First-principles data

1. Ca2Pd3Si [R-3m], Ge substituting for Si, 1 in 4: DFT-PBEsol density of states within about 0.4 eV of the Fermi level 0.370 states/eV per atom
2. Ca2 Cu1 Ga4 Ni3 [P4̄m2], neutral Cu-on-Ga antisite (site 3 of 3), cell size N_atoms = 30: DFT-r2SCAN density of states within about 0.4 eV of the Fermi level 0.498 states/eV per atom
3. Ba1 P2 Rh2 [I4/mmm], Ni substitutional on Rh, sublattice concentration 1/10: DFT-r2SCAN density of states within about 0.4 eV of the Fermi level 0.642 states/eV per atom
4. Al3 Ni1 Ta2 [R3̄m], Ag substitutional on Ni, sublattice concentration 1/4: WC density of states within about 0.4 eV of the Fermi level 0.492 states/eV per atom
5. Al1 Cu4 Ge3 Sr2 [C222], Pd substitutional on Cu (site 3 of 3), sublattice concentration 1/12: DFT-PBEsol density of states within about 0.4 eV of the Fermi level 0.416 states/eV per atom
6. In1 Mg2 Sn1 Sr1 [I4mm], La substitutional on Sr, sublattice concentration 1/9: r2SCAN+SOC density of states within about 0.4 eV of the Fermi level 0.276 states/eV per atom
7. K2 La1 O6 Ru1 [Fm3̄m], Ba substitutional on K, sublattice concentration 1/6: DFT-PBEsol density of states within about 0.4 eV of the Fermi level 0.524 states/eV per atom
8. Ba8Pd3Cu [R-3m], In substituting for Pd, 1 in 6: r2SCAN+rVV10 density of states within about 0.4 eV of the Fermi level 0.855 states/eV per atom
9. Ba4 Br2 Pd1 Pt1 [P2/m], neutral Pd vacancy, cell size N_atoms = 32: DFT-PBEsol density of states within about 0.4 eV of the Fermi level 0.557 states/eV per atom
10. Cr1 Ru1 V6 [P4/mmm]: OFR2 density of states within about 0.4 eV of the Fermi level 1.086 states/eV per atom
11. Ba2 Ir1 O4 [I4/mmm], Ca substitutional on Ba, sublattice concentration 1/10: BEEF-vdW density of states within about 0.4 eV of the Fermi level 0.488 states/eV per atom
12. B2 Nb3 [P4/mbm]: DFT-PBEsol density of states within about 0.4 eV of the Fermi level 0.314 states/eV per atom
13. In1 La12 Y3 [P4/mmm]: r2SCAN+D3(BJ) density of states within about 0.4 eV of the Fermi level 1.350 states/eV per atom
14. Sr4Nb3O10 [I4/mmm], neutral Sr vacancy (12-fold site), 34-atom cell: DFT-r2SCAN density of states within about 0.4 eV of the Fermi level 0.213 states/eV per atom
15. Au [Fm-3m], Ru substituting for Au, 1 in 27: r2SCAN+SOC density of states within about 0.4 eV of the Fermi level 0.434 states/eV per atom
16. 2Ha-TaSe₂, Sc substitutional on Ta, sublattice concentration 1/8: HSE06+D3(BJ) (remark: doubtful: the cells may differ in a second way, such as a distortion that only some of them made, so their differences needn't come from the stated change) density of states within about 0.4 eV of the Fermi level 0.289 states/eV per atom
17. Ge1 La4 P1 Te2 [P2/m], Br substitutional on P, sublattice concentration 1/4: DFT (LDA) density of states within about 0.4 eV of the Fermi level 0.361 states/eV per atom
18. SrLaIr4Ge4 [P4/mmm]: DFT-HSE06 density of states within about 0.4 eV of the Fermi level 0.297 states/eV per atom
19. Cu1 Ga1 Si2 Sr1 [I4̄m2], neutral Ga vacancy, cell size N_atoms = 25: DFT-PBEsol density of states within about 0.4 eV of the Fermi level 0.266 states/eV per atom
20. Al1 Li1 Pt1 Ti1 [P4/nmm]: TM density of states within about 0.4 eV of the Fermi level 0.508 states/eV per atom
21. Ni6 Pd1 W1 [P4/mmm], neutral W vacancy, cell size N_atoms = 32: DFT-r2SCAN density of states within about 0.4 eV of the Fermi level 1.014 states/eV per atom, spin polarisation near the Fermi level -47.97 %, net spin moment of the cell 8.953 μB, largest spin moment on one atom 0.688 μB
22. Nb1 Ni2 Si4 Ti1 [P4mm]: TM density of states within about 0.4 eV of the Fermi level 0.652 states/eV per atom
23. Ag1 Pt2 Y5 [Fmmm], Ir substitutional on Pt, sublattice concentration 1/8: DFT-HSE06 density of states within about 0.4 eV of the Fermi level 0.804 states/eV per atom
24. Al6 Co1 Cu2 Ir1 [P3m1], neutral Co vacancy, cell size N_atoms = 40: HSE12 density of states within about 0.4 eV of the Fermi level 0.188 states/eV per atom
25. B2 Fe1 Mo2 [P4/mbm], Zn substitutional on Fe, sublattice concentration 1/6: DFT-HSE06 density of states within about 0.4 eV of the Fermi level 0.352 states/eV per atom, spin polarisation near the Fermi level 25.48 %, net spin moment of the cell 15.61 μB, largest spin moment on one atom 3.044 μB
26. Au5 Pt1 Sb6 Sn6 [R3], two dopants in close proximity: DFT-PBEsol density of states within about 0.4 eV of the Fermi level 0.490 states/eV per atom
27. Ru1 Sn2 [I4/mcm], In substitutional on Ru, sublattice concentration 1/8: SOGGA11 density of states within about 0.4 eV of the Fermi level 0.482 states/eV per atom
28. Ga3 Hf3 Ta2 [P3̄1m], neutral Hf vacancy, cell size N_atoms = 48: TM density of states within about 0.4 eV of the Fermi level 0.648 states/eV per atom
29. Ba1 Ca1 In1 Zn1 [F4̄3m]: r2SCAN+D3(BJ) density of states within about 0.4 eV of the Fermi level 0.689 states/eV per atom
30. Sr2Pd4GeBi3 [P-4m2], neutral Pd vacancy (site 2 of 3), 30-atom cell: DFT-HSE06 density of states within about 0.4 eV of the Fermi level 0.431 states/eV per atom
31. HfCuGaAl [Pmmm], Au substituting for Ga, 1 in 8: DFT (LDA) density of states within about 0.4 eV of the Fermi level 0.408 states/eV per atom
32. Ga1 Mn1 Si1 [I4/mmm], neutral Ga vacancy, cell size N_atoms = 30: DFT-r2SCAN density of states within about 0.4 eV of the Fermi level 0.566 states/eV per atom